With r2SCAN+rVV10, we obtain for the ligand transfer O* + CCl4 → O-CCl3* + Cl*, which hands Cl to a top In atom (originally bonded to 5 O) on In$_2$O$_3$ (bixbyite), (111) surface, no adsorbates (surface area of 1.78 nm² per cell) (remark: not checked against measurements; a lower path may exist; the ligand ends on another atom) an E$_a$ from the adsorbed state of 0.64 eV, an E$_{TS}$ relative to the separated reactants of -0.25 eV, a reverse activation barrier, E$_a$,rev of 2.84 eV and a largest cumulative energy rise between any state and a later one on the reaction pathway of 0.64 eV.

With r2SCAN meta-GGA, we obtain for the Σ13 (001) twist grain boundary in fcc Ir (remark: not checked against measurements) a separation work of 4.94 J m-2.

With LAK on r2SCAN geometries, we obtain for an O atom (bonded to 1 In and 2 Ga; to 1 In and 3 Ga without the defect; 2.80 Å from the defect) at interstitial H (charge +1; as a hydroxyl; nearest metals Ga at 2.4 Å, Zn at 2.5 Å, Ga at 2.5 Å, Ga at 2.8 Å and In at 2.9 Å) in amorphous mixed oxide of indium, gallium and zinc in the atomic proportions 2:2:1 (remark: such values missed their lab check; a learned potential made the glass; includes a lasting rearrangement of the glass) a C_Q (e²qQ/h) of ¹⁷O of 5.56 MHz.

With ωB97M-V/C-PCM//B3LYP-D4, we obtain for neutral aqueous hydrolysis of Ga(OH)$_2$(H$_2$O)–PH$_2$ (a cluster mimicking GaP) at the Ga–P bond (microsolvated by 6 additional waters, hydrolysis in pure water) (remark: this method missed its lab check; the change with temperature is unreliable; the metal has fewer neighbors than in many solids, so may react far more easily than its film; the metal may hold too few waters; ωB97M-V's barriers on metals are below measured ones) a decadic logarithm of the Eyring–Polanyi rate per bond in s⁻¹ at 80 °C in neat water of 2.5 and a decadic logarithm of the Eyring–Polanyi rate per bond in s⁻¹ at 160 °C in neat water of 3.8.

With r2SCAN+rVV10, we obtain for the etch step (*O)Si(OH)3 + HCOOH(g) → *OH + Si(OCHO)(OH)3(g) (HCOOH breaking the last Si-O back bond; once the site has reacted with 2 H2O) on amorphous SiO$_2$ surface with a coverage of 4.1 OH/nm² (reacting Si initially has O nearest neighbors at 1.61, 1.61, 1.63 and 1.65 Å and loses its bond to the one at 1.63 Å, 1.45 nm² cell) (remark: not checked against measurements; one patch of a glass that a learned potential made; one site of one small amorphous model; the surface is metastable, as it has a lower form) an adsorption energy of the pre-reaction complex (negative if exothermic) of -0.98 eV, an overall reaction energy (isolated reactants to isolated products) of 0.77 eV, an energy of reaction from infinitely separated reactants to surface-bound products prior to desorption of -0.46 eV and a desorption energy of the gas-phase product of 1.24 eV.

With HISS, we obtain for interstitial Ag in 4H-SiC (P63mc) (net spin 1 μB at charge 0 and 0 μB at charge -1, in a metastable form at charge -1) (remark: one charge is never the lowest (negative U)) a configuration-coordinate difference ΔQ between the q = 0 and q = -1 equilibrium geometries of 1.53 amu^½ Å and a largest atomic displacement between the 0 and -1 charge states of 0.11 Å.

Calculations on the solution-phase reaction H$_2$O + W(O)$_2$(OH)(OW(O)$_2$(OH)) → W(O)$_2$(OH)$_2$ + W(O)$_2$(OH)$_2$ (solvent: water) (undissociated solutes at 1 mol L⁻¹ in pure water, no explicit solvent molecules) with DLPNO-CCSD(T)/CBS//B3LYP-D4 plus ωB97M-V/SMD solvation (remark: checked against only a few measurements) yield a ΔG of reaction (25 °C) of 12.2 kJ/mol.

With LDA + Kubo-Greenwood on PBEsol geometries, we obtain for non-crystalline Mo$_{65}$P$_{35}$ (prepared by melt quenching, static atoms) (remark: the same calculation in r2SCAN missed its lab check on glasses; a learned potential made the glass) a residual electrical resistivity of 147 uOhm cm.

Calculations on 2-atom Pt cluster on the clean buckled-dimer Ge(100)-p(2×2) surface (energetically lowest form found, including reactive binding to the surface) with GGA-PBEsol (remark: the same calculation in r2SCAN+rVV10 missed its lab check; may include a change of the surface itself; it reacts with the surface, and a lower structure may well be missing) yield an energy per atom relative to the bulk metal of 0.14 eV.

Calculations on a free-standing 1.41 nm thick (110) film of CuAl2 (I4/mcm) (13 atomic layers, both faces Al-terminated and cut 1.35 Å above the next Al layer) with r2SCAN meta-GGA (remark: this method missed its lab check on elements' work functions) yield a WF of 4.43 eV.

With DD-RSH-CAM, we obtain for interstitial W in trigonal tellurium (P3$_1$21) a nearest-neighbor W-Te distance (charge state +3) of 2.60 Å, a nearest-neighbor W-Te distance (charge state +1) of 2.65 Å and a nearest-neighbor W-Te distance (charge state 0) of 2.64 Å.

With RPBE//rev-vdW-DF2, we obtain for Al(EtCp)Cl2 adsorbed on Al-terminated RuAl(100) (remark: the same calculation in rev-vdW-DF2 missed its lab check) an E$_{ads}$ (negative if bound) of -0.91 eV and a ΔE$_{form}$ (ref. Al(s), CH$_4$(g), HCl(g), H$_2$(g)) of 5.00 eV.

With ωB97X-D3(BJ), we obtain for the reactant complex of the gas-phase insertion TiCpCl3 + SiH2 → Ti(SiH2Cl)CpCl2 (singlet) a S$_{rel}$ (298 K, 1 bar, separated reactants as zero) of -180.0 J/(mol K), an internuclear distance R(Ti–H) of the additional bond between the two reactant fragments of 1.88 Å, a Mayer bond order of the additional Ti–H bond between the two reactants of 0.38 and a Hirshfeld charge of the first reactant fragment of 0.09 e.

Calculations on W at the Σ7 (321)[$\bar{1}$11] STGB of bcc Mo (most compressed Mo substitutional site, solute coverage 1/0.93 nm⁻²) with r2SCAN meta-GGA (remark: this method missed its lab check) yield a segregation energy ΔE$_{seg}$ from a bulk Mo substitutional site (negative if bound) of 0.10 eV.

Calculations on polar orthorhombic (Pca21) ZrO2 with In on 12.5% of the cation sites and Nb on 12.5% of the cation sites (stress-free, one quasi-random Zr24In4Nb4O64 cell, uniform polarization reversal with the polar and spacer layers swapping roles) with DFT-LDA (remark: not checked against measurements) yield a ferroelectric switching barrier of 38.6 meV per formula unit, an energy of the switched state relative to the initial state, with the dopant sites unchanged of 0.6 meV per formula unit and a switched charge density along c divided by two (P$_s$) of 56.5 μC cm⁻².

With B3LYP-D4/C-PCM, we obtain for the first transition state in the aqueous oxidation of the Ge-Si bond of Ge(SiH3)(OH)2-SiH3 (a cluster model of SiGe) by HO2⁻ (4 further explicit waters, etchant at 1 mol/L, multistep oxidation; at this point: Si-O forms) a Ge(central)–Si(leaving) bond length of 2.383 Å and an imaginary frequency magnitude of 69 cm⁻¹.

Calculations on the etch step CHF3(g) → CHF2 (on 1 Hf and 1 O) + F (on 2 Hf) (CHF3 breaking its C-F bond) on pristine monoclinic HfO$_2$(001) (surface area of 1.06 nm² per cell) with transition-state theory on RPBE//r2SCAN+rVV10 (remark: not checked against measurements; the surface is metastable, as it has a lower form) yield a log10 of the reaction rate per free site (s⁻¹) from the gas at 1 Torr and 25 °C of -12.4, a log10 of the reaction rate per free site (s⁻¹) from the gas at 1 Torr and 250 °C of -6.3 and a log10 of the reaction rate per free site (s⁻¹) from the gas at 1 Torr and 600 °C of -2.8.

With DFT-LDA, we obtain for polar orthorhombic (Pca21) Hf0.5Zr0.5O2 with uncompensated vacancies on 1.56% of the O sites ((111) film at +2% biaxial strain, one quasi-random Hf16Zr16O63 cell) (remark: not checked against measurements) a ⟨ε^S⟩, static relative permittivity of 25.0, a through-thickness static dielectric constant at fixed strain of 23.8, an orientationally averaged ε$_∞$ of 5.55, a static dielectric constant along the long a axis at fixed strain of 21.7, a κ along b (static, fixed strain) of 27.4 and a static dielectric constant along the polar c axis at fixed strain of 25.8.

Calculations on the gas-phase dissociative electron attachment e⁻ + tmeda → CH3NCH2CH2N(CH3)2⁻ + CH3 (parent molecule: tetramethylethylenediamine) with B2GP-PLYP-D3(BJ)//ωB97X-D3(BJ) (remark: not checked against measurements) yield a 0 K thermochemical limit for the reaction of 2.47 eV.

Calculations on a vacuum-separated ZrO$_2$ (101) slab containing 8 cation planes and constructed from the non-centrosymmetric orthorhombic structure (space group Pca2_1) (polar axis ∥ c, biaxial strain ε = -3%, uncapped, P+ and P− faces as in the as-cut film) with r2SCAN+rVV10 (remark: this method missed its lab check; the film left that phase as it relaxed, and what it became depends on the search) yield a cation interlayer relaxation Δd_7,8 vs. bulk (counted from the P+ surface) of -9.6 %.

Calculations on wz-AlN:Ca,Ta with 8.33% Ca and 4.17% Ta as percentages of all cation sites (cell and ions relaxed to zero stress, single Al$_{42}$Ca$_4$Ta$_2$N$_{48}$ SQS cell) with r2SCAN meta-GGA (remark: not checked against measurements) yield a unit-cell parameter a of 3.181 Å and a lattice constant c of 5.041 Å.

Calculations on an O atom (bonded to 3 Ga; 3.86 Å from the defect) at an O vacancy holding one H (charge +1; as H on metal; the missing O was bonded to 3 Ga; nearest metals Ga at 1.8 Å, Ga at 2.2 Å, Ga at 2.3 Å, Ga at 2.8 Å and Ga at 3.4 Å) in amorphous InGaO_x (In/Ga = 1/5) with LAK on r2SCAN geometries (remark: such values missed their lab check; a learned potential made the glass) yield a C_Q (e²qQ/h) of ¹⁷O of 3.38 MHz.

With HSE06 hybrid DFT, we obtain for interstitial C next to Sn at a substitutional site in diamond cubic silicon (Fd$\bar{3}$m) (charge -1, spin 1/2, about Cs symmetry, nucleus: C with 3 Si at 1.76 to 1.79 Å, part of the defect, 1.76 Å from the atom with the most spin) (remark: probably depends on the cell's size) a ¹³C hyperfine A-tensor eigenvalue closest to zero of -1.27 MHz, a ¹³C hyperfine tensor eigenvalue with the second-largest absolute value of 1.86 MHz, a ¹³C hyperfine principal value A$_{zz}$ (largest in magnitude) of -2.09 MHz and a core contribution to A$_{iso}$(¹³C) of -0.21 MHz.

With rev-vdW-DF2, we obtain for F/NiAl(110) adlayer system with atomic F on the mixed Al/Ni termination (in-plane cell area 0.94 nm²) (remark: the surface itself rearranges; lies above a mixture of thinner and denser layers in rev-vdW-DF2; may be far too high, as forms that rebuild the surface were set aside) a surface work function at 14.9 adsorbates/nm² of 5.26 eV and an average Bader charge per adsorbate at a coverage of 14.9 nm⁻² of -0.89 e.

Calculations on the (0001) facet of Ti$_5$Si$_3$, Si/Ti-terminated, with adsorbed NH$_3$ (in-plane cell area 1.44 nm²) with RPBE//rev-vdW-DF2 (remark: not checked against measurements; its magnetic state may differ from rev-vdW-DF2's; the program warned about an electronic state) yield an E$_{ads}$ per adsorbate at 2.8 nm⁻² (average, negative = bound) of -0.67 eV, an E$_{ads}$ per adsorbate at 4.2 nm⁻² (average, negative = bound) of -0.58 eV and an E$_{ads}$ per adsorbate at 5.6 nm⁻² (average, negative = bound) of -0.47 eV.

Calculations on an added O atom (bonded to 1 C at 1.41 Å and 2 Si at 1.79 Å; 0.8 Å into the 4H-SiC from the interface at the C face (000-1) of 4H-SiC) at interstitial O (charge +1; spin moment 1 μB; 0.8 Å into the 4H-SiC from the interface at the C face (000-1) of 4H-SiC) in a stack of nitrided SiO2 on the polar faces of 4H-SiC with HSE06 hybrid DFT (remark: one small model of the interface; a lower structure may be missing) yield an IAO partial charge on O in the ground state of -0.56 e.

With r2SCAN-D4//ωB97X-D3(BJ), we obtain for the gas-phase electron-impact dissociative ionization e + SiH(NSi$_2$H$_6$) → Si(NSi$_2$H$_6$)⁺ + H + 2e (remark: not checked against measurements) a 0 K thermochemical limit for the reaction of 9.54 eV.

Calculations on interstitial B in ScAl$_7$N$_8$ (Cm) (ordered alloy, elemental reference states for all atomic chemical potentials) with rev-vdW-DF2 with HSE06 band edges (remark: a lower state may be missing; not checked against measurements) yield a defect formation energy with E$_F$ halfway between the VBM and CBM of 2.87 eV and a most stable charge state with the Fermi level at midgap of 2 e.

Calculations on 4H-SiC (P63mc) with a substitutional In concentration of 1.3×10²¹/cm³ (2.78% of C lattice sites) (neutral dopants periodically arranged on hexagonal sites (4 Si neighbors, symmetry 3m), undoped lattice constants from r2SCAN, SOC omitted) with TASK on r2SCAN geometries (remark: not checked against measurements; another form is close in energy, and other methods may prefer it) yield a calculated mean energy of the lowest minority-spin impurity band in the gap (above the valence band edge) of 1.35 eV, a calculated bottom of the lowest minority-spin impurity band in the gap (above the valence band edge) of 1.24 eV, a calculated top of the lowest minority-spin impurity band in the gap (above the valence band edge) of 1.43 eV, a fractional occupancy of the lowest in-gap impurity band in the minority spin channel of 100 %, a share on In of the lowest minority-spin impurity band in the gap of 32 % and a projected weight on the indium dopant's neighbours of the lowest minority-spin impurity band in the band gap of 26 %.

Calculations on Si (Fd-3m) with Sb on 1.85% of the Si sites (9.2×10²⁰ cm⁻³) (periodic array of neutral dopants, at the undoped r2SCAN lattice, no spin-orbit coupling) with TASK on r2SCAN geometries (remark: not checked against measurements) yield a Fermi energy measured from the bottom of the conduction band of 0.269 eV.

With r2SCAN meta-GGA, we obtain for gadolinium-doped HfO$_2$ in the polar Pca2_1 phase, Gd on 6.25% of cation sites with compensating V_O on 1.56% of O sites (fully relaxed, one Hf$_{30}$Gd$_2$O$_{63}$ SQS, uniform shift-across (SA) switching path through Pbcm, O passing through the cation planes) (remark: not checked against measurements) a ferroelectric switching barrier of 171.5 meV per formula unit, an energy of the switched state relative to the initial state, with the dopant sites unchanged of 3.9 meV per formula unit and a switched charge density along c divided by two (P$_s$) of 68.2 μC cm⁻².

Calculations on SiN on Ru(10$\bar{1}$5) with rev-vdW-DF2 (remark: this method missed its lab check) yield a formation energy referenced to gas-phase NH$_3$, SiH$_4$ and H$_2$ of -1.94 eV.